Simulation summary

Within r²SCAN, a Ga atom (bonded to 4 O; 2.77 Å from the defect) at an O vacancy holding one H (charge +1; as H on metal; the missing O was bonded to 1 In, 2 Ga and 1 Zn; nearest metals Ga at 1.9 Å, Zn at 2.1 Å, In at 2.3 Å, Ga at 2.5 Å and Ga at 2.9 Å) in InGaZnO4 in the amorphous state (remark: such values missed their lab check; a learned potential made the glass) is found to have a ⁷¹Ga quadrupole coupling C_Q (eQV_zz/h) of 14.5 MHz and a η (EFG) of 0.30.